When monoclinic Ca2Ni2P [C2/c] is calculated with r²SCAN, the imaginary part of the interband dielectric function at 3 eV is 9.2 and the imaginary part of the interband dielectric function at 5 eV is 4.7. We ran r²SCAN on triclinic Cd3O6S [P-1] and found that its non-SOC r2SCAN band gap is 2.07 eV. We ran r2SCAN+rVV10 on trigonal Br6MgTlY [P-31c] and found that its Bader partial charge averaged over Tl sites is 0.73 e, its Bader partial charge averaged over Y sites is 2.10 e, its Bader partial charge averaged over Mg sites is 1.72 e and its Bader partial charge averaged over Br sites is -0.76 e. When K2LiBS3 [C2] is calculated with r²SCAN, the K 3p orbital occupancy per atom is 6.0, the occupied K 3p band center relative to the valence band maximum is -13.21 eV, the B 2p orbital occupancy per atom is 2.3, the S 3p orbital occupancy per atom is 4.9 and the occupied S 3p band center relative to the valence band maximum is -1.77 eV.